formula  case  functional  remark  infrared intensity (per cell, field normal to the surface) [km/mol]
SiO2(101) (α-cristobalite, 4.9 single silanols/nm²)  band of the free O-H stretch of hydrogen-bonded OH2 bonded to Mg (one mode per cell) at the reacting site before the step Mg-O-H* + Hf(NMe2)4 → Mg-O-Hf(NMe2)3* + HNMe2 (earlier: MgCp2 binds at O-H and loses Cp as CpH, then H2O replaces the grafted group's Cp with OH, releasing CpH), 1.6 nm² cell  rev-vdW-DF2  not checked against measurements; other bonds also changed, which the equation doesn't show  34